Calculated properties

crystal	space group	case	functional	remark	result
Ca2HgI4	#166	-	HSE06	-	computed widest gap near the Fermi level 3.874 eV; computed gap between filled and empty levels 3.874 eV
chalcopyrite CuAlS2	-	Al-site Ni, 1/8 substitution	PBEsol+DMFT	-	largest lasting moment of a d shell in the paramagnet 0.497 μB; largest instantaneous moment of a d shell 1.036 μB
In2GaAs2Sb	#25	Ga-site Si (next to 4 As), 1/4 substitution	HSE06	doubtful	substitution energy 1.46 eV
Y4SiGeS2	#119	(100) surface, 11.3 Å slab	r2SCAN+SOC	-	density of states within about 0.2 eV of the Fermi level 0.168 states/eV per atom
A15 Nb3Sn	#223	-	PBEsol	-	density of states within about 0.4 eV of the Fermi level 1.159 states/eV per atom
Sr2Bi2O2Te3	#12	(010) surface, 8.5 Å slab	MACE-MPA-0 (machine-learned potential)	-	surface energy 0.44 J/m2
delafossite YbAgO2	-	neutral O self-interstitial, 28-atom supercell, referenced to the pure elements	PBEsol	-	formation energy 0.40 eV
In2Al4As3Sb3	P1	Sn substituting for As (next to 3 Al and 1 In), 1 in 6	r2SCAN	-	computed widest gap near the Fermi level 0.471 eV; computed gap between filled and empty levels 0.000 eV
Hg2Zn3SeTe4	#160	(11-20) surface, 6.5 Å slab	r2SCAN	-	electron affinity 3.95 eV
Nb3Mo3SnGe	#146	neutral interstitial N, 32-atom supercell, referenced to the pure elements	PBEsol	-	formation energy 0.54 eV
TaW2Mo2	#166	-	PET-OMat-S (machine-learned potential)	-	volume 16.4 Å³/atom
GaBi2	#139	(100) surface, 9.3 Å slab	HSE06	-	density of states within about 0.2 eV of the Fermi level 0.393 states/eV per atom
Na2ZrSe3	#12	(010) surface, 6.0 Å slab	HSE06	-	electron affinity 4.39 eV
Zr3NbPd2	P4/mmm	(101) surface, 12.7 Å film	BEEF-vdW	-	work function 4.07 eV
IrIn3	#62	(110) surface, 8.3 Å slab	r2SCAN+SOC	-	density of states within about 0.2 eV of the Fermi level 0.381 states/eV per atom
chalcopyrite-type ZnSiP2	-	Si-site Sb, 1/8 substitution	r2SCAN	-	substitution energy 2.40 eV